Computed values

transition-state theory on r²SCAN on r²SCAN+rVV10 geometries predicts that one HCl molecule in non-crystalline silicon oxycarbide containing 9 atom % C but no H (simulation cell Si42C10O64) (remark: not checked against measurements; the glass is a bond-switching model; for the intact gas, which may also react with the glass; uncertain by an order of magnitude or more; a real film may be far more permeable; in some cells the top is approximate, as no saddle converged) has a log10 of the permeability in mol/(m s Pa) (dilute gas, 200 °C, median over 5 cells) of -26.2, a log10 of the permeability in mol/(m s Pa) (dilute gas, 400 °C, median over 5 cells) of -23.1 and a log10 of the permeability in mol/(m s Pa) (dilute gas, 900 °C, median over 5 cells) of -19.9.
transition-state theory on r²SCAN+rVV10 predicts that one NH3 molecule in amorphous SiN:H containing 20 at.% hydrogen (modeled as Si44N62H26) (at one cell's bottleneck, in a ring of 6 Si and 6 N atoms, centred 2.03 Å from the nearest atom of the undisturbed glass, closest contact H to N 1.49 Å) (remark: not checked against measurements; the glass is a bond-switching model; for the intact gas, which may also react with the glass; a lower path may be missing; uncertain by an order of magnitude or more; a real film may be far more permeable) has a log10 of the permeability in mol/(m s Pa) (that cell's, dilute gas, 200 °C) of -36.3 and a log10 of the permeability in mol/(m s Pa) (that cell's, dilute gas, 400 °C) of -30.4.
transition-state theory on r²SCAN+rVV10 gives one CO molecule in amorphous-phase SiO2 (at one cell's bottleneck, in a ring of 7 Si and 7 O atoms, centred 2.09 Å from the nearest atom of the undisturbed glass, closest contact C to O 2.57 Å) (remark: not checked against measurements; a learned potential made the glass; uncertain by an order of magnitude or more; a real film may be far more permeable) a log10 of the permeability in mol/(m s Pa) (that cell's, dilute gas, 25 °C) of -28.1, a log10 of the permeability in mol/(m s Pa) (that cell's, dilute gas, 200 °C) of -23.5, a log10 of the permeability in mol/(m s Pa) (that cell's, dilute gas, 400 °C) of -21.1 and a log10 of the permeability in mol/(m s Pa) (that cell's, dilute gas, 900 °C) of -18.5.
transition-state theory on r²SCAN+rVV10 gives one Cl2 molecule in amorphous organosilicate dielectric (SiCOH) averaging 0.67 methyl groups per silicon atom (simulated as Si27C18O45H54) (at one cell's bottleneck, centred 1.81 Å from the nearest atom of the undisturbed glass, closest contact Cl to H 2.61 Å) (remark: not checked against measurements; the glass is a bond-switching model; for the intact gas, which may also react with the glass; a lower path may be missing; the top is approximate, as no saddle converged; uncertain by an order of magnitude or more; a real film may be far more permeable) a log10 of the permeability in mol/(m s Pa) (that cell's, dilute gas, 200 °C) of -22.9 and a log10 of the permeability in mol/(m s Pa) (that cell's, dilute gas, 400 °C) of -20.6.
transition-state theory on r²SCAN on r²SCAN+rVV10 geometries predicts that one CH4 molecule in Si40O40N18C10H14 model of amorphous SiOCN with 11 at.% hydrogen (remark: not checked against measurements; the glass is a bond-switching model; uncertain by an order of magnitude or more; a real film may be far more permeable) has a log10 of the permeability in mol/(m s Pa) (dilute gas, 200 °C, median over 5 cells) of -32.6 and a log10 of the permeability in mol/(m s Pa) (dilute gas, 400 °C, median over 5 cells) of -27.4.